crystal  case  functional  remark  result
Si(CH3)3(OC(CH3)(CHC(CH3)(O))) adsorbed on the Mo(110) surface  -  optB88-vdW//rev-vdW-DF2  the same calculation in rev-vdW-DF2 missed its lab check on binding energies  harmonic free energy of adsorption at 10 Pa (200 °C) -1.78 eV; harmonic free energy of adsorption at 10 Pa (300 °C) -1.43 eV; harmonic free energy of adsorption at 10 Pa (400 °C) -1.08 eV
rock-salt GaN doped with 33.3 at.% Sc (cation basis)  stress-free, Ga32Sc16N48 SQS supercell, one configuration  r²SCAN+rVV10  this method missed its lab check  energy relative to the wurtzite phase 364.4 meV per formula unit
gas-phase EI fragmentation pathway SOF4 + e⁻ → SF4 + O⁺ + 2e⁻  -  CCSD(T)//ωB97X-D3(BJ)  not checked against measurements  thermochemical threshold energy at 0 K 17.19 eV
free-standing (0001) film of 4 cation layers cut from hexagonal (P-3m1) La2O3  indexed with a = 3.9 Å, b = 3.9 Å, c = 6.1 Å, no adsorbates  HSE06 on r²SCAN+rVV10 geometries  not checked against measurements; the k-mesh can miss a band edge  electron affinity (from the bulk band edge, mean of both faces) 0.91 eV